Simulation summary

MgSe<sub>2</sub> in No. 166, (0001)-plane biaxial strain: +3.6%; DFT-LDA; lowest Γ-point phonon frequency excluding acoustic modes (imaginary reported as negative): 76.21 1/cm
ZrAgKF<sub>6</sub> in No. 149; DFT (PBEsol); lowest Γ-point phonon frequency excluding acoustic modes (imaginary reported as negative): 23.34 1/cm; direction-averaged optical dielectric constant: 2.160; polarization-averaged long-wavelength refractive index: 1.470; linear birefringence (e-ray index minus o-ray index): -0.086
MoBi<sub>2</sub>O<sub>6</sub> in No. 121; TM; heat of formation: -1.60 eV/atom
Ga<sub>6</sub>Sc<sub>2</sub>HfLa<sub>3</sub> in No. 65; PET-MAD-S 1.6 (machine-learned potential) (remark: doubtful: the cell and its end members may not have kept one structure); energy of mixing ΔE<sub>mix</sub> (reference states: LaScGa<sub>2</sub> and LaHfGa<sub>2</sub>, both in space group P4/mmm): 5.292 meV/atom
TaNbPd2 in P4/mmm; r2SCAN meta-GGA; D(E) averaged from about 0.2 eV below to about 0.2 eV above E<sub>F</sub>: 0.760 states/eV per atom
Ga<sub>2</sub>LuN<sub>3</sub> in No. 44; SevenNet-0+D3(BJ) (machine-learned potential); shear modulus (VRH average): 53.33 GPa; Young's modulus E in the Hill approximation: 143.0 GPa; Hill-averaged Poisson ratio: 0.341; isotropic aggregate V<sub>P</sub>: 5.408 km s⁻¹; isotropic aggregate V<sub>S</sub>: 2.657 km s⁻¹; θ<sub>D</sub> from the mean sound velocity: 377.2 K
Mg<sub>2</sub>HgS<sub>2</sub>Te in No. 156; PET-MAD-S 1.6 (machine-learned potential); volume per atom: 26.9 Å³ per atom
AgScBaTeSe2 in Cmc21, orthorhombic; DFT (PBEsol); directionally averaged hole effective mass (harmonic mean): 0.376 m0; shear modulus (VRH average): 25.98 GPa; Young's modulus E in the Hill approximation: 66.02 GPa; highest phonon frequency at q = 0 for the cell used in the calculation: 220.1 1/cm; energy of mixing ΔE<sub>mix</sub> (reference states: BaScAgSe<sub>3</sub> and BaScAgTe<sub>3</sub>, both in space group Cmcm): 5.242 meV/atom; Hill-averaged Poisson ratio: 0.270
SnHfSe<sub>2</sub>Te<sub>2</sub> in No. 164, -2.4% strain applied along the [0001] axis; rev-vdW-DF2; lowest Γ-point phonon frequency excluding acoustic modes (imaginary reported as negative): 21.72 1/cm
CdSnSeTe in R3m; PET-OMAD-S (machine-learned potential) (remark: without LO-TO splitting); highest phonon wavenumber at q = 0 (without LO–TO splitting): 181 1/cm
Ac<sub>4</sub>N<sub>2</sub>S<sub>3</sub> in No. 12; AM05; electron band mass: 0.93 m0
CaCs<sub>2</sub>Te<sub>2</sub> in No. 72; PET-OMAD-S (machine-learned potential); volume per atom: 48.3 Å³ per atom
ordered Sc<sub>0.75</sub>Al<sub>0.25</sub>N in No. 139, (001)-plane biaxial strain: -0.5%; DFT (PBEsol); volume per atom: 10.5 Å³ per atom
SrPbTeO6 in P312; DFT (PBEsol); K<sub>0</sub>: 86 GPa
CdGaAlSSe3 in P1, -2% biaxial strain in the (001) plane; HSE06 hybrid DFT (remark: without LO-TO splitting); highest phonon wavenumber at q = 0 (without LO–TO splitting): 424 1/cm
CuAg<sub>2</sub>W in No. 123; r2SCAN meta-GGA; free-carrier plasma energy in the c direction: 4.355 eV; (ρλ)_avg over directions: 9.696 10⁻¹⁶ Ω m²; ρλ perpendicular to the c-axis: 8.310 10⁻¹⁶ Ω m²; bulk resistivity × MFP, c direction: 14.55 10⁻¹⁶ Ω m²
Al<sub>2</sub>TaF<sub>8</sub> in No. 12; HSE06 hybrid DFT (remark: doubtful: a missing or small moment may come from starting with too little spin, or none); calculated band-gap energy: 0.00 eV
Zn<sub>2</sub>CdBeS<sub>4</sub> in No. 160; PBEsol+U; calculated band-gap energy: 1.86 eV
InKSi in No. 187; r2SCAN meta-GGA; volume per atom: 31.5 Å³ per atom
W<sub>2</sub>MoN<sub>3</sub> in No. 8; PET-MAD-S 1.6 (machine-learned potential) (remark: without LO-TO splitting); highest phonon wavenumber at q = 0 (without LO–TO splitting): 524 1/cm
YCa<sub>2</sub>S<sub>3</sub> in No. 164, -1.5% strain applied along the [0001] axis; mBEEF; volume per atom: 22.6 Å³ per atom
LaY2HfO in P4/mmm; r2SCAN meta-GGA; heat of formation: -1.14 eV/atom
Zr3MoRu2Si3 in Amm2; HSE06 hybrid DFT; calculated band-gap energy: 0.00 eV
Ru<sub>2</sub>Ir in No. 139; PBEsol+DMFT; calculated band-gap energy: 0.00 eV
SnSrSeO<sub>6</sub> in No. 149, keeping the CaSnSeO<sub>6</sub> lattice; r²SCANh; calculated minimum direct energy gap: 4.302 eV
Sc<sub>4</sub>CN in No. 10; DFT-LDA; calculated band-gap energy: 0.00 eV
beta-BiAsO<sub>4</sub>; r²SCANh; calculated band-gap energy: 4.37 eV
Ca2PdIn in P4/mmm; DFT (PBEsol); volume per atom: 24.0 Å³ per atom
Cu<sub>2</sub>RhHf<sub>3</sub> in No. 123; SevenNet-l3i5 (machine-learned potential); single-crystal elastic constant C44: 43.54 GPa; Hill-averaged Poisson ratio: 0.397
PtTi<sub>3</sub> in No. 223; r2SCAN meta-GGA; D(E) averaged from about 0.4 eV below to about 0.4 eV above E<sub>F</sub>: 1.164 states/eV per atom
La<sub>6</sub>P<sub>2</sub>Se<sub>3</sub>S in No. 5; HSEsol; calculated band-gap energy: 0.00 eV
SnZn<sub>2</sub>Ti<sub>2</sub> in No. 65; DFT (PBEsol); D(E) averaged from about 0.2 eV below to about 0.2 eV above E<sub>F</sub>: 0.715 states/eV per atom; shear modulus (VRH average): 65.61 GPa; Young's modulus E in the Hill approximation: 166.1 GPa; unscreened plasma energy averaged over polarisation directions: 2.747 eV; (ρλ)_avg over directions: 17.86 10⁻¹⁶ Ω m²; Hill-averaged Poisson ratio: 0.266